| Compound | Space group | System | Method | Calculated E_LUMO − E_HOMO [eV] | net μ_spin per cell [Bohr magnetons] | Highest spin magnetic moment among all atomic sites [Bohr magnetons] |
|---|---|---|---|---|---|---|
| BaMnS₂O₈ | R3̄, no. 148 | chlorine atom occupying an oxygen lattice site (Cl_{O}) (3-fold site), 1 in 32 | DSH | 4.263 | 21 | 4.568 |